crystal  space group  system  functional  density of states within about 0.4 eV of the Fermi level [states/eV per atom]
Ba2Ag3ZnAl4  P-4m2  Zn_Al^0 (site 3 of 3), 30-atom cell  HSE06  0.443
Y2Pt4NiGa3  C222  -  HISS  0.360